DFT results

- La2PdCu3 in No. 69: r2SCAN meta-GGA r2SCAN pairing gap variation over the Fermi surface, with spin-orbit correction if any 32 %, clean-limit London penetration depth (r2SCAN, with any spin-orbit correction) 58 nm, clean-limit coherence length (r2SCAN, with any SOC correction) 273 nm, electron–phonon coupling constant times mean square phonon energy (r2SCAN, including any spin–orbit correction) 71 meV², logarithmic average phonon frequency ω_log in r2SCAN, including any spin-orbit correction 8.5 meV
- La5SbTe4 in No. 87: r2SCAN, intrinsic part, bands filled at 300 K spin Hall conductivity σSH from the r2SCAN meta-GGA -53 ħ/e S/cm, r²SCAN intrinsic SHC for a spin current polarized along its flow direction 11 ħ/e S/cm
- BaCo2N2 in No. 140: r2SCAN+rVV10 (remark: the magnetic order is undecided) highest magnetic moment on any atom 0.45 μB, spontaneous magnetization 0.00 T, absolute value of the spin polarization at EF 0.00 %, energy of the lowest non-ferromagnetic order relative to the ferromagnetic state -1 meV per magnetic atom
- Ba2CeAg2S5 in No. 12: a photodiode's simulation (drift-diffusion, with HSE06's gap and carriers and r2SCAN+rVV10's spectrum) (remark: for evenly absorbed light, since the calculation absorbs none) photodiode 3 dB bandwidth 0.076 GHz, saturation current density J_sat 16.0 A/cm²
- monoclinic Ag2CO3: r2SCAN meta-GGA D_calc 6.10 g/cm³, energy relative to competing phases -56 meV atom⁻¹, crystal binding energy relative to isolated atoms 4.48 eV/atom [experiment: density 6077 kg/m³ (298 K)]
- CaRh3Ge7 in R-3c, (01-12) surface: r2SCAN+rVV10 electron work function 3.7 eV
- NaZn2GaTe4 in No. 121: HSE06 hybrid DFT V/N 32 Å^3/atom
- CaZn4O5 in P3m1, (21-30) surface: r2SCAN meta-GGA surface energy 0.8 J m⁻²